Within vdW-DF-cx, ZrTiAs2Se2 (space group C2/c) (remark: doubtful: it includes the strain energy of another functional's geometry) is found to have an energy relative to the Imm2 ordering of 2.690 meV atom⁻¹. Hf<sub>3</sub>ZrPd<sub>4</sub>Ge<sub>4</sub> (space group Pm) (-0.5% biaxial strain in the (001) plane) was studied in r²SCAN, where its a-axis lattice constant equals 6.631 angstrom, its lattice parameter b equals 3.920 angstrom, its c lattice constant equals 7.733 angstrom, its ρ equals 11.09 g/cc, its avg. NN distance r<sub>NN</sub> equals 2.604 angstrom and its smallest first-neighbour distance of hafnium equals 2.743 angstrom.